DFT results

WC run on NaBaCoH6 (space group F-43m) finished: computed band gap = 1.79 eV
mBJ run on BaSrCrNbO6 (space group F-43m), ferromagnetically ordered finished: computed band gap = 2.34 eV